First-principles data

r²SCAN predicts that Ta at the Σ13 (431)[-111] symmetric tilt grain boundary in fcc Cu (most stable site, one solute atom per 0.98 nm²) has a shortest Ta-Cu distance from the solute of 2.57 Å, a Bader charge of the Ta solute of 1.24 e and a Voronoi atomic volume of segregated Ta of 14.4 Å3.